First-principles data

formula; functional; remark; result
In2Se3-oct/WSTe heterobilayer; r²SCAN+rVV10 with HSE06 band edges; "unreliable, as it has next to no gap; this method failed a lab check: barrier for holes"; VBO (WSTe relative to In2Se3-oct) 1.157 eV
HfSeS/Mo0.5W0.5Se2 heterobilayer; r²SCAN+rVV10 with HSE06 band edges; this method failed a lab check: barrier for holes; VBO (Mo0.5W0.5Se2 relative to HfSeS) 0.670 eV
WSTe/MoSSe heterobilayer; r²SCAN+rVV10 with HSE06 band edges; this method failed a lab check: barrier for holes; VBO (MoSSe relative to WSTe) -0.893 eV
GaS/PtSe2 heterobilayer; r²SCAN+rVV10 with HSE06 band edges; this method failed a lab check: barrier for holes; VBO (PtSe2 relative to GaS) 0.990 eV
HgI2/ZrS3 heterobilayer; r²SCAN+rVV10 with HSE06 band edges; this method failed a lab check: barrier for holes; VBO (ZrS3 relative to HgI2) -0.146 eV
SnS2/Mo0.75W0.25S2 heterobilayer; r²SCAN+rVV10 with HSE06 band edges; this method failed a lab check: barrier for holes; VBO (Mo0.75W0.25S2 relative to SnS2) 1.231 eV
HfSSe/HfS2 heterobilayer; r²SCAN+rVV10 with HSE06 band edges; this method failed a lab check: barrier for holes; VBO (HfS2 relative to HfSSe) -0.674 eV
HfNI/phosphorene heterobilayer; r²SCAN+rVV10 with HSE06 band edges; this method failed a lab check: barrier for holes; VBO (phosphorene relative to HfNI) -0.136 eV